With r²SCAN+U, we obtain for Mn2TiO6 (space group C2/m) a largest atomic moment of 2.66 μB, a magnetisation of 0.00 T and a lead of parallel spins over the best other order of -3 meV per magnetic atom.
Calculations on MoSmO3 (space group Pnma, #62) with DFT-r2SCAN (remark: 4f moments left out) yield a largest atomic moment of 1.49 μB, a magnetisation of 0.00 T and a lead of parallel spins over the best other order of -169 meV per magnetic atom.
Calculations on Cs3GdHg3O6 (space group R-3m) with DFT-PBE yield a largest atomic moment of 6.81 μB, a magnetisation of 0.21 T and a lead of parallel spins over the best other order of 0.0 meV per magnetic atom.
Calculations on RhGd (space group Pm-3m, #221) with DFT-r2SCAN yield a largest atomic moment of 7.08 μB, a magnetisation of 1.98 T, a size of the spin polarisation at Fermi level of 1 % and a lead of parallel spins over the best other order of 12 meV per magnetic atom. Experiment gives RhGd (phase not stated) a saturation moment per atom of 3.3 μB (4.2 K).
Calculations on Mn2NaF6 (space group Pc, #7) with r²SCAN+U (remark: the magnetic order is undecided) yield a largest atomic moment of 3.85 μB, a magnetisation of 0.89 T, a size of the spin polarisation at Fermi level of 100 % and a lead of parallel spins over the best other order of 0.4 meV per magnetic atom.
Calculations on layered perovskite RuSr2O4 with DFT-PBE yield a largest atomic moment of 0.30 μB, a magnetisation of 0.07 T, a size of the spin polarisation at Fermi level of 17 % and a lead of parallel spins over the best other order of 0.0 meV per magnetic atom.
With DFT-PBEsol, we obtain for FeCrCsP2 (space group I-4m2, #119) (remark: the magnetic order is undecided) a largest atomic moment of 1.58 μB, a magnetisation of 0.00 T, a size of the spin polarisation at Fermi level of 0.0 % and a lead of parallel spins over the best other order of -1 meV per magnetic atom.
Calculations on CrMgK2F6 (space group P4/mmm, #123) with r²SCAN+U yield a largest atomic moment of 3.13 μB, a magnetisation of 0.00 T and a lead of parallel spins over the best other order of -8 meV per magnetic atom.
With DFT-r2SCAN, we obtain for Ru2Mg11Tb3 (space group P-3m1, #164) (remark: 4f moments left out; the magnetic order is undecided) a largest atomic moment of 0.05 μB, a magnetisation of 0.01 T, a size of the spin polarisation at Fermi level of 7 % and a lead of parallel spins over the best other order of 2 meV per magnetic atom.
With DFT-r2SCAN, we obtain for InZnGd (space group P6_3mc, #186) a largest atomic moment of 7.18 μB, a magnetisation of 0.00 T, a size of the spin polarisation at Fermi level of 0.0 % and a lead of parallel spins over the best other order of -21 meV per magnetic atom.
With DFT-r2SCAN, we obtain for ZnNiHf2 (space group Fm-3m, #225) a largest atomic moment of 0.70 μB, a magnetisation of 0.30 T, a size of the spin polarisation at Fermi level of 8 % and a lead of parallel spins over the best other order of 57 meV per magnetic atom.
Calculations on CrMoSb2O6 (space group R3) with DFT-r2SCAN yield a largest atomic moment of 2.27 μB, a magnetisation of 0.00 T and a lead of parallel spins over the best other order of -242 meV per magnetic atom.
With DFT-r2SCAN, we obtain for SnTlPtEu (space group Cmc2_1, #36) a largest atomic moment of 6.83 μB, a magnetisation of 0.84 T, a size of the spin polarisation at Fermi level of 27 % and a lead of parallel spins over the best other order of 4 meV per magnetic atom.
With DFT-r2SCAN, we obtain for FeAlP2O8 (space group C2, #5) a largest atomic moment of 3.77 μB, a magnetisation of 0.00 T and a lead of parallel spins over the best other order of -8 meV per magnetic atom.
Calculations on Co2HCl3 (space group P6_322, #182) with r²SCAN+U yield a largest atomic moment of 2.18 μB, a magnetisation of 0.00 T and a lead of parallel spins over the best other order of -83 meV per magnetic atom.
With DFT-r2SCAN, we obtain for CrV (space group Cmmm, #65) a largest atomic moment of 1.87 μB, a magnetisation of 0.00 T, a size of the spin polarisation at Fermi level of 0.0 % and a lead of parallel spins over the best other order of -20 meV per magnetic atom.
With r²SCAN+U, we obtain for Fe2MnLi3F12 (space group P2_12_12, #18) (remark: the magnetic order is undecided) a largest atomic moment of 4.05 μB, a magnetisation of 0.24 T and a lead of parallel spins over the best other order of -38 meV per magnetic atom.
Calculations on OsRuV (space group Ama2, #40) with DFT-r2SCAN yield a largest atomic moment of 0.80 μB, a magnetisation of 0.25 T, a size of the spin polarisation at Fermi level of 0.0 % and a lead of parallel spins over the best other order of 14.4 meV per magnetic atom.
With r²SCAN+U, we obtain for VCrMnO6 (space group P-1, #2) a largest atomic moment of 2.70 μB, a magnetisation of 0.00 T and a lead of parallel spins over the best other order of -1.3 meV per magnetic atom.
With r²SCAN+rVV10, we obtain for MgCr2VS6 (space group R-3) a largest atomic moment of 2.69 μB, a magnetisation of 0.46 T, a size of the spin polarisation at Fermi level of 99 % and a lead of parallel spins over the best other order of 30 meV per magnetic atom.
Calculations on Tc2RbCsI6 (space group Fm-3m, #225) with DFT-r2SCAN yield a largest atomic moment of 3.69 μB, a magnetisation of 0.00 T and a lead of parallel spins over the best other order of -279 meV per magnetic atom.
With DFT-r2SCAN, we obtain for GaIrRuFe (space group F-43m, #216) a largest atomic moment of 3.31 μB, a magnetisation of 0.91 T, a size of the spin polarisation at Fermi level of 59 % and a lead of parallel spins over the best other order of 133 meV per magnetic atom.
Calculations on BeLaSi (space group P6_3/mmc, #194) with DFT-r2SCAN yield a largest atomic moment of 0.17 μB, a magnetisation of 0.11 T, a size of the spin polarisation at Fermi level of 32 % and a lead of parallel spins over the best other order of 15.2 meV per magnetic atom.
Calculations on V4MnZnO8 (space group I-4, #82) with r²SCAN+U yield a largest atomic moment of 4.00 μB, a magnetisation of 0.38 T and a lead of parallel spins over the best other order of -22 meV per magnetic atom.